r2SCAN+rVV10 predicts that the band of the umbrella of CH3 bonded to Si (3 modes per cell) at the reacting site before the step O-SiMe3* + Al2Me6 → O-Al2Me5* + SiMe4 (earlier: SiMe3(NMe2) binds at O-H and loses NMe2 as HNMe2) on SiO2(101) (α-cristobalite, 4.9 single silanols/nm²) (1.6 nm² cell) (remark: such values missed their lab check in r2SCAN+rVV10) has a harmonic vibrational frequency (intensity-weighted average) of 1272 cm-1 and a vibrational wavenumber in the harmonic approximation with hydrogen exchanged for deuterium of 1013 cm-1. RPBE at r2SCAN's lattice gives a Fe(Ga)-Mg(Ga) pair in GaN (charge -1, Cs symmetry, local vibrational mode: the 2nd highest of 3, in a phonon gap) (remark: its lab check passed, but had no case like this) a harmonic frequency of 362 cm-1. DFT-PBEsol gives the band of the rock of CH3 bonded to N (the 2nd highest in wavenumber of 3 such; one mode per cell) at the reacting site before the step SiMe3* → SiMe2* + Me* (earlier: SiMe3(NMe2) dissociates at its bond to NMe2) on clean (0001) surface of ruthenium (1.0 nm² cell) (remark: such values missed their lab check in r2SCAN+rVV10) a harmonic vibrational frequency of 1062 cm-1. r2SCAN+rVV10 predicts that the band of the antisymmetric Zn-F stretch of F bonded to two Zn (mixed with the antisymmetric Zn-O stretch of O bonded to four Zn; antisymmetric Zn-F stretch of F bonded to three Zn; 9 modes per cell) on fluorinated wurtzite ZnO(10-10), with 11.9 F per nm² (1.3 nm² cell) (remark: such values missed their lab check in r2SCAN+rVV10) has a harmonic vibrational frequency (intensity-weighted average) of 418 cm-1. DFT-r2SCAN gives B on C's site next to Cl on C's site in 4H-SiC (P63mc) (4H polytype, charge -1, C1 symmetry, local vibrational mode: the only one, mainly a stretch of Si-B) (remark: may lie within the host's longitudinal optical band) a harmonic frequency of 976 cm-1, a mode wavenumber in the harmonic approximation (defect B as B-10 rather than B-11) of 1008 cm-1 and a wavenumber ν̃ in the harmonic approximation (Si-30 replacing one Si-28 atom 1.85 Å away from the defect's B) of 972 cm-1. r2SCAN+rVV10 predicts that a loss peak (mostly the O-H stretch of OH bonded to Ga) in the infrared difference spectrum (after less before, reacting groups only, field normal to the surface, 20 cm-1 line width) of the step O-AlCl2* + H2O → O-AlCl(OH)* + HCl (earlier: AlCl3 monomer binds at O-H and loses Cl as HCl) on InGaZnO4 (amorphous, surface OH: 6.9 nm⁻²) (1.2 nm² cell) (remark: such values missed their lab check in r2SCAN+rVV10; one small patch, and a learned potential made the glass; noisy force constants; the product may have lower forms) has a harmonic vibrational frequency of 3813 cm-1. DFT-PBEsol gives the band of the bend of CH bonded to two C (the 3rd highest in wavenumber of 9 such; 2 modes per cell) at the reacting site after the step Si-H* + SiPh(OMe)3 → Si-SiPh(OMe)2* + MeOH on Si(100)-(2×1), with one H on each dimer atom (1.2 nm² cell) (remark: the product may have lower forms) a harmonic vibrational frequency (intensity-weighted average) of 1148 cm-1. r2SCAN+rVV10 gives the band of the bend of OH bonded to Al (one mode per cell) at the reacting site before the step O-H* + SiMe3(NMe2) → O-SiMe3* + HNMe2 on hydroxylated (1-102) surface of α-Al2O3 at OH coverages of 4.1 nm⁻² (terminal) and 4.1 nm⁻² (bridging) (1.2 nm² cell) (remark: such values missed their lab check in r2SCAN+rVV10) a harmonic vibrational frequency of 755 cm-1 and a vibrational wavenumber in the harmonic approximation with hydrogen exchanged for deuterium of 588 cm-1. DFT-PBEsol gives the band of the N-H stretch of NH bonded to two Mo and N (one mode per cell) at the reacting site after the step N2H4 → NHNH2* + H* (N2H4 dissociates at a bond to H) on Mo(110) with 0.5 ML O in threefold hollows, (2×1) (1.1 nm² cell) (remark: such values missed their lab check in r2SCAN+rVV10; the product may have lower forms) a harmonic vibrational frequency of 3299 cm-1. DFT-PBEsol predicts that a Bi(Ge)-S(Ge) pair in Ge (at the measured lattice, charge -1, Cs symmetry, local vibrational mode: the highest of 2, an asymmetric Ge-S-Ge stretch) has a harmonic vibrational frequency (64-site supercell, single k-point) of 350 cm-1. r2SCAN+rVV10 predicts that the band of the rock of NH2 bonded to N (mixed with the bend of NH bonded to Mo and N; wag of NH2 bonded to two Si; one mode per cell) at the reacting site after the step N-MoF5* + N2H4 → N-MoF4(NHNH2)* + HF (earlier: MoF6 binds at N-H and loses F as HF; one surface proton had also moved) on β-Si3N4(0001) functionalized with NH2 at 6.0/nm² and NH at 6.0/nm² (1.5 nm² cell) (remark: such values missed their lab check in r2SCAN+rVV10; the product may have lower forms) has a harmonic vibrational frequency of 1222 cm-1 and a vibrational wavenumber in the harmonic approximation with hydrogen exchanged for deuterium of 883 cm-1. PBEsol at r2SCAN's lattice gives a C(O)-La(Hf) pair in monoclinic HfO2 (P2_1/c) (charge -1, at a 4-fold site of O, C1 symmetry, local vibrational mode: the only one, an asymmetric Hf-C-Hf stretch) (remark: its lab check passed, but had no case like this) a harmonic frequency of 870 cm-1. r2SCAN+rVV10 gives a gain peak (mostly the C-H stretch of CH2 bonded to two C; the higher in wavenumber of 2 such) in the infrared difference spectrum (after less before, reacting groups only, field normal to the surface, 20 cm-1 line width) of the step Ru(EtCp)2 → C14H17Ru* + H* (Ru(EtCp)2 dissociates at a C-H bond of an ethyl's CH3) on Ir(111), with a quarter layer of O in fcc hollows (2×2) (1.0 nm² cell) (remark: such values missed their lab check in r2SCAN+rVV10; the product may have lower forms) a harmonic vibrational frequency of 2825 cm-1. rev-vdW-DF2 gives the band of the bend of NH bonded to Al and Hf (mixed with the Hf-N stretch of NH bonded to Al and Hf; the higher in wavenumber of 2 such; one mode per cell) at the reacting site after the step N-H* + HfCl4 → N-HfCl3* + HCl on AlN(10-10) slab with a single H adsorbed on every top-layer N and a single NH2 on every top-layer Al (0.9 nm² cell) (remark: the product may have lower forms) a harmonic vibrational frequency of 975 cm-1. r2SCAN+rVV10 gives the band of the symmetric C-H stretch of CH3 bonded to N (2 modes per cell) at the reacting site after the step SiMe3(NMe2) → SiMe3* + NMe2* on bare Cu(110) (1.1 nm² cell) (remark: such values missed their lab check in r2SCAN+rVV10; the product may have lower forms) a harmonic vibrational frequency (intensity-weighted average) of 2932 cm-1, a band position with Morse anharmonic correction of 2786 cm-1 and a vibrational wavenumber in the harmonic approximation with hydrogen exchanged for deuterium of 2101 cm-1. rev-vdW-DF2 gives the band of the rock of CH3 bonded to N (mixed with the skeletal bend at N bonded to two C and two La; the 4th highest in wavenumber of 4 such; one mode per cell) at the reacting site after the step SiMe3(NMe2) → SiMe3* + NMe2* on clean hexagonal La2O3(0001) (1.2 nm² cell) (remark: such values missed their lab check in r2SCAN+rVV10; the product may have lower forms) a harmonic vibrational frequency of 492 cm-1. DFT-r2SCAN predicts that Mg on In's site next to Si on In's site in zinc-blende InP (F-43m) (charge 0, Cs symmetry, local vibrational mode: the 9th highest of 12 found about its light atoms, in a phonon gap) (remark: its lab check passed, but had no case like this; further local modes may be missing) has a harmonic frequency of 212 cm-1, a harmonic vibrational frequency with silicon-30 substituted for the defect's silicon-28 atom of 210 cm-1 and an ω_harm (²⁶Mg substituted for ²⁴Mg at the defect Mg) of 211 cm-1. r2SCAN+rVV10 predicts that the band of the C-H stretch of CH3 bonded to N (mixed with the antisymmetric C-H stretch of CH3 bonded to N; the higher in wavenumber of 2 such; 2 modes per cell) at the reacting site after the step SiMe3(NMe2) → SiMe3* + NMe2* on clean (111) surface of aluminum (1.1 nm² cell) (remark: such values missed their lab check in r2SCAN+rVV10; the product may have lower forms) has a harmonic vibrational frequency (intensity-weighted average) of 2963 cm-1, a band position with Morse anharmonic correction of 2828 cm-1 and a vibrational wavenumber in the harmonic approximation with hydrogen exchanged for deuterium of 2186 cm-1. HSE06 at r2SCAN's lattice gives a Mg(C)-C(i) pair in diamond (C) (charge -2, C1 but nearly Cs symmetry, local vibrational mode: the highest of 2 found about its light atoms, mostly of atoms other than the defect's C) (remark: the defect has a further local mode, which wasn't calculated) a harmonic frequency of 1646 cm-1. DFT-r2SCAN predicts that a N(O)-Zn(In) pair in bixbyite In2O3 (charge +3, C1 symmetry, local vibrational mode: the 3rd highest of 3) (remark: its lab check passed, but had no case like this) has a harmonic frequency of 666 cm-1 and a localised-mode wavenumber in the harmonic approximation for ¹⁵N rather than ¹⁴N on the defect's N site of 661 cm-1.